Zr5SiSb3 (P63/mcm): calculated and measured properties

Lattice constant a
- expt.: 8.569 Å (Mn5Si3 type, Si-filled)
- calculated, LDA: 8.497 Å

Lattice constant c
- expt.: 5.793 Å (Mn5Si3 type, Si-filled)
- calculated, LDA: 5.735 Å